DFT results

When TaK2RbO8 (I-4) is calculated with PBEsol, the transverse speed of sound in a polycrystal is 1.892 km/s and the elastic Debye temperature is 252.6 K. We ran vdW-DF2 on Zn3CdMg2O6 (R3) and found that its transverse speed of sound in a polycrystal is 2.924 km/s and its elastic Debye temperature is 408.7 K. When Y2ScSb3 (Immm) is calculated with MACE-MPA-0 (machine-learned potential), the transverse speed of sound in a polycrystal is 2.526 km/s and the elastic Debye temperature is 273.1 K. We ran MACE-MPA-0 (machine-learned potential) on InYSi2O7 (C2) and found that its transverse speed of sound in a polycrystal is 3.669 km/s and its elastic Debye temperature is 520.9 K. When Sn4Se7S (R3m) is calculated with PET-MAD-S 1.6 (machine-learned potential), the transverse speed of sound in a polycrystal is 2.042 km/s and the elastic Debye temperature is 226.4 K. We ran PBE on K2Rb3CsBr6 (Cmmm) and found that its transverse speed of sound in a polycrystal is 1.309 km/s and its elastic Debye temperature is 131.1 K. We ran GFN1-xTB (tight binding) on Ga4Al2P3As3 (P1) and found that its transverse speed of sound in a polycrystal is 2.819 km/s and its elastic Debye temperature is 330.7 K. When Nb2Ta2ZrHfN6 (Cm) is calculated with MACE-MPA-0 (machine-learned potential), the transverse speed of sound in a polycrystal is 3.816 km/s and the elastic Debye temperature is 566.7 K. When CdZn2Mg3S3Se3 (P31m) is calculated with r2SCAN+D3(BJ)-ATM, the transverse speed of sound in a polycrystal is 2.353 km/s and the elastic Debye temperature is 275.1 K. We ran MACE-MPA-0 (machine-learned potential) on Cd2Zn4S3TeSe2 (Cm) and found that its transverse speed of sound in a polycrystal is 2.014 km/s and its elastic Debye temperature is 230.6 K. When Al6PtNi3Ru2 (Cm) is calculated with PET-OMat-S (machine-learned potential), the transverse speed of sound in a polycrystal is 3.080 km/s and the elastic Debye temperature is 436.4 K. We ran PET-OMAD-S (machine-learned potential) on Hg3CdMg2S6 (Cm) and found that its transverse speed of sound in a polycrystal is 1.702 km/s and its elastic Debye temperature is 197.6 K. When In2Al3P2As3 (Cm) is calculated with MACE-MPA-0 (machine-learned potential), the transverse speed of sound in a polycrystal is 2.803 km/s and the elastic Debye temperature is 321.8 K. When L10 PdAg is calculated with EAM (force field), the transverse speed of sound in a polycrystal is 1.875 km/s and the elastic Debye temperature is 251.4 K. When Nb5TaCN2 (Cm) is calculated with PET-OMat-S (machine-learned potential), the transverse speed of sound in a polycrystal is 3.310 km/s and the elastic Debye temperature is 458.6 K. We ran PBE on SnZn2SiO6 (Cm) and found that its transverse speed of sound in a polycrystal is 2.714 km/s and its elastic Debye temperature is 389.9 K.